Pca2_1 HfO2 (011) slab in vacuum (8 cation layers), polarization along c, NH substituted for O on both surfaces, 1 per surface per 37 Å² cell by r2SCAN+rVV10 (remark: not checked against measurements; it may have no barrier to the lower form; only metastable) -> (d_1,2 − d_bulk)/d_bulk for cation planes numbered from the +P face -22.1 %, (d_2,3 − d_bulk)/d_bulk for cation planes numbered from the +P face 12.1 %, (d_3,4 − d_bulk)/d_bulk for cation planes numbered from the +P face -2.6 %, (d_4,5 − d_bulk)/d_bulk for cation planes numbered from the +P face 12.7 %, (d_5,6 − d_bulk)/d_bulk for cation planes numbered from the +P face -13.0 %, (d_6,7 − d_bulk)/d_bulk for cation planes numbered from the +P face 8.3 %
Pca2_1 ZrO2 (111) slab in vacuum (5 cation layers), P along c, 1 F⁻ adsorbed on the P+ surface and 1 F substituting for O on the P− surface per 46 Å² by r2SCAN+rVV10 (remark: not checked against measurements) -> (d_1,2 − d_bulk)/d_bulk for cation planes numbered from the +P face 0.1 %, (d_2,3 − d_bulk)/d_bulk for cation planes numbered from the +P face -0.2 %, (d_3,4 − d_bulk)/d_bulk for cation planes numbered from the +P face 0.2 %, (d_4,5 − d_bulk)/d_bulk for cation planes numbered from the +P face -0.4 %
a free-standing (111) film of 8 cation layers cut from polar orthorhombic (Pca21) Hf0.5Zr0.5O2, polar axis c, Hf and Zr in alternate planes, with 1 × (OH⁻ added on the positive face and H⁺ added on the negative face) per 45 Å² cell by r2SCAN+rVV10 (remark: not checked against measurements) -> (d_1,2 − d_bulk)/d_bulk for cation planes numbered from the +P face 0.4 %, (d_2,3 − d_bulk)/d_bulk for cation planes numbered from the +P face -0.3 %, (d_3,4 − d_bulk)/d_bulk for cation planes numbered from the +P face -0.1 %, (d_4,5 − d_bulk)/d_bulk for cation planes numbered from the +P face -0.1 %, (d_5,6 − d_bulk)/d_bulk for cation planes numbered from the +P face -0.1 %, (d_6,7 − d_bulk)/d_bulk for cation planes numbered from the +P face 0.1 %